First-principles data

According to r²SCAN+rVV10, a 3-atom Rh cluster on TiN(111), with a full layer of NH in the places of the next N (remark: an idealized termination; this method missed its lab check; reactions weren't searched for, so a lower one may exist) has an energy of a form that breaks surface bonds, relative to the lowest intact form of -3.77 eV.
According to r²SCAN+rVV10, a 2-atom Re cluster on α-cristobalite SiO2(101) with 4.9 single silanols per nm² (remark: this method missed its lab check; reactions weren't searched for, so a lower one may exist) has an energy of a form that breaks surface bonds, relative to the lowest intact form of -1.05 eV.